Computed values

Task: estimate the r²SCAN result for AlIn2N2Sb (P3m1, no. 156).
Answer: volumetric mass density 5.877 g/cm³, mean NN distance 2.174 Å, lattice parameter a 3.276 Å, length of lattice vector c 12.36 Å and mean distance between the nitrogen site and the 4 closest atoms 2.070 Å

Task: estimate the PBEsol result for B1 barium selenide (+1.5% biaxial strain parallel to (001)).
Answer: volumetric mass density 4.918 g/cm³, mean NN distance 3.276 Å, minimum first-shell distance around Se 3.276 Å, first-shell Se bond distance (max.) 3.339 Å and strain perpendicular to the (001) plane -0.411 %
Experimentally, unstrained BaSe (B1, Fm-3m) has a density of 5.02 g/cm³.

Q: What does PBEsol give for Al4Sb3Bi (Pmm2, no. 25)?
A: The volumetric mass density is 4.726 g/cm³, the mean NN distance is 2.680 Å, the lattice parameter a is 4.392 Å, the unit cell dimension b is 8.787 Å, the length of lattice vector c is 6.211 Å and the mean distance between the aluminum site and the 4 closest atoms is 2.690 Å.

Task: estimate the PBEsol result for B2 NiGa (Pm-3m) (-1% biaxial strain in the (110) plane).
Answer: volumetric mass density 9.088 g/cm³, mean NN distance 2.463 Å, minimum first-shell distance around Ni 2.463 Å, first-shell Ni bond distance (max.) 2.496 Å and strain perpendicular to the (110) plane 0.939 %